Calculated properties

metathesis reaction AlF₃(g) + SiH₃N(CH₃)₂(g) → Al(N(CH₃)₂)F₂(g) + SiH₃F(g); ωB97X-D3(BJ); reaction entropy ΔSr (298 K, 1 bar) -7.5 J/(mol K); ΔZPE_rxn 0.4 kJ mol⁻¹
TiF₄ + CH₃OH → Ti(CH₃O)F₃ + HF (gas-phase protonolysis); ωB97X-D3(BJ); reaction entropy ΔSr (298 K, 1 bar) 7.1 J/(mol K); ΔZPE_rxn -7.0 kJ mol⁻¹
the gas-phase reaction Hf(CH3)2Cp2 + Si(OH)2(OSiH3)2 → Hf(OSi(OH)(OSiH3)2)(CH3)Cp2 + CH4, second reactant: a molecular model of a geminal silanol; surface modeled: silica; ωB97X-D3(BJ); reaction entropy ΔSr (298 K, 1 bar) -73.8 J/(mol K); ΔZPE_rxn 3.6 kJ mol⁻¹
MoOCl₃ + SiH₂ → MoO(SiH₂Cl)Cl₂ (insertion, gas phase); ωB97X-D3(BJ); reaction entropy ΔSr (298 K, 1 bar) -156.3 J/(mol K); ΔZPE_rxn 17.0 kJ mol⁻¹
Co(CH₂CHCH₂)(CO)₃ + HCl → CoCl(CO)₃ + CH₃CHCH₂ (gas-phase protonolysis); ωB97X-D3(BJ); reaction entropy ΔSr (298 K, 1 bar) 73.0 J/(mol K); ΔZPE_rxn -0.3 kJ mol⁻¹
SiH₂Cl₂ + N₂H₄ → SiHCl₂NHNH₂ + H₂ (gas-phase protonolysis); ωB97X-D3(BJ); reaction entropy ΔSr (298 K, 1 bar) -33.9 J/(mol K); ΔZPE_rxn -19.8 kJ mol⁻¹
gas-phase ligand exchange Ru(dmpd)2 + AlH3 → RuH(dmpd) + AlH2(dmpd), dmpd: 2,4-dimethylpentadienyl; ωB97X-D3(BJ); reaction entropy ΔSr (298 K, 1 bar) 75.9 J/(mol K); ΔZPE_rxn -3.1 kJ mol⁻¹
gas-phase protolysis CoCp2 + N2H4 → Co(NH2NH)Cp + CpH; ωB97X-D3(BJ); reaction entropy ΔSr (298 K, 1 bar) 21.9 J/(mol K); ΔZPE_rxn 0.5 kJ mol⁻¹